crystal & space group & system & method & result \\
\hline
Ba3InGaP4 & P212121 & no spin & r²SCAN & formation energy -1.01 eV/atom \\
barium titanium oxide Ba₂Ti₂O₅ & P4/mmm, no. 123 & - & r²SCAN & shear modulus 84 GPa; Young's modulus 208 GPa \\
yttrium scandium bismuth telluride YSc₂Bi₂Te & P6₃/mmc, no. 194 & - & r²SCAN & bulk modulus 63 GPa \\
potassium indium gallium oxide K₂InGaO₄ & I4̄, no. 82 & - & r²SCAN & shear modulus 20.8 GPa; Young's modulus 55.5 GPa \\
intermetallic MnFe₂CoPt₄ & P4/mmm, no. 123 & - & r²SCAN & bulk modulus 208 GPa \\
intermetallic MnFeCo₂Al₄ & Imm2, no. 44 & (103) surface & r²SCAN & surface energy 2.10 J/m2 \\
K₂Cd₂OTe₂ & I4/mmm, no. 139 & - & PBEsol & shear modulus 13 GPa; Young's modulus 35 GPa \\
palladium arsenide Pd₅As₃ & Pmm2, no. 25 & - & r²SCAN+rVV10 & formation energy -0.33 eV/atom \\